DFT results

We ran r2SCAN with HSE06 band edges on the point defect Ta_Si in ordered Ge0.25Si0.75 [P-4m2] (ordered alloy, Wyckoff position 2g with 2 Si and 2 Ge neighbors at an average distance of 2.38 Å) (remark: this method missed its lab check on levels) and found that its zero-phonon line (ZPL) for electron capture at q = +1 is 0.57 eV, its dFC (electron capture, initial charge state +1) is 0.50 eV, its ⟨ħω⟩ (e⁻ capture, initial q = +1) is 13 meV, its lower bound on the HR factor for electron capture at charge +1 is 39.5 and its configuration-coordinate crossing-point barrier for electron capture by the +1 charge state is 0.00 eV.
We ran DD-RSH-CAM on the point defect Sn_Y in β-yttrium(III) fluoride (remark: the carriers may be the host's own; a charge may not be stable; this method missed its lab check on levels) and found that its zero-phonon line energy E_ZPL for capture of a hole by the defect with charge -2 is 11.36 eV, its lattice relaxation energy for hole capture by the -2 charge state is 1.94 eV, its ⟨ħω⟩ (h⁺ capture, initial q = -2) is 40 meV, its lower bound on the Huang–Rhys factor S for hole capture in charge state -2 is 48.8, its classical energy barrier for hole capture by multiphonon emission at charge -2 is 11.42 eV and its PL band maximum ħω_max for radiative capture of a VBM hole in charge state -2 is 9.42 eV.
When the point defect Se_Si in beta-moly disilicide [P6222] is calculated with HSE06 hybrid DFT (remark: an unsure finite-size correction; a charge may not be stable; this method missed its lab check on levels), the zero-phonon line energy E_ZPL for capture of a hole by the defect with charge +1 is 0.27 eV and the lattice relaxation energy for hole capture by the +1 charge state is 0.13 eV.
We ran r2SCAN with HSE06 band edges on the point defect Cr_i in ordered Ga0.125Al0.875N [Cm] (atomically ordered alloy) (remark: a lower state may be missing; an unsure finite-size correction) and found that its zero-phonon line energy E_ZPL for capture of a hole by the defect with charge +1 is 2.85 eV, its lattice relaxation energy for hole capture by the +1 charge state is 0.70 eV, its ⟨ħω⟩ (h⁺ capture, initial q = +1) is 87 meV, its lower bound on the Huang–Rhys factor S for hole capture in charge state +1 is 8.1, its classical energy barrier for hole capture by multiphonon emission at charge +1 is 1.64 eV and its free-to-bound emission linewidth at 300 K (hole capture in charge state +1) is 0.60 eV.
When the point defect Cr_i in B3 aluminum monophosphide is calculated with r2SCAN with HSE06 band edges (remark: a lower state may be missing; a charge may not be stable), the zero-phonon line (ZPL) for electron capture at q = +2 is 2.01 eV, the dFC (electron capture, initial charge state +2) is 0.18 eV, the ⟨ħω⟩ (e⁻ capture, initial q = +2) is 49 meV, the lower bound on the HR factor for electron capture at charge +2 is 3.7, the configuration-coordinate crossing-point barrier for electron capture by the +2 charge state is 4.55 eV and the emission FWHM at 300 K for electron capture in charge state +2 is 0.26 eV.
We ran HSE06 hybrid DFT on the point defect Ru_Si in zinc-blende carborundum and found that its zero-phonon line (ZPL) for electron capture at q = +1 is 1.42 eV, its dFC (electron capture, initial charge state +1) is 0.24 eV, its ⟨ħω⟩ (e⁻ capture, initial q = +1) is 91 meV, its lower bound on the HR factor for electron capture at charge +1 is 2.7, its configuration-coordinate crossing-point barrier for electron capture by the +1 charge state is 1.41 eV and its emission peak energy for radiative electron capture in charge state +1 is 1.17 eV.
We ran HSE06 hybrid DFT on the point defect Ta_i in alpha-trisilicon tetranitride (remark: a lower state may be missing; this method missed its lab check on levels) and found that its zero-phonon line (ZPL) for electron capture at q = +2 is 3.40 eV, its dFC (electron capture, initial charge state +2) is 0.56 eV, its ⟨ħω⟩ (e⁻ capture, initial q = +2) is 84 meV, its lower bound on the HR factor for electron capture at charge +2 is 6.7, its configuration-coordinate crossing-point barrier for electron capture by the +2 charge state is 3.57 eV and its emission peak energy for radiative electron capture in charge state +2 is 2.84 eV.
We ran r2SCAN with HSE06 band edges on the point defect Sn_Li in LiNbO3-type lithium metatantalate and found that its zero-phonon line energy E_ZPL for capture of a hole by the defect with charge +1 is 3.65 eV, its lattice relaxation energy for hole capture by the +1 charge state is 1.27 eV, its ⟨ħω⟩ (h⁺ capture, initial q = +1) is 55 meV, its lower bound on the Huang–Rhys factor S for hole capture in charge state +1 is 23.1, its classical energy barrier for hole capture by multiphonon emission at charge +1 is 1.12 eV and its free-to-bound emission linewidth at 300 K (hole capture in charge state +1) is 0.70 eV.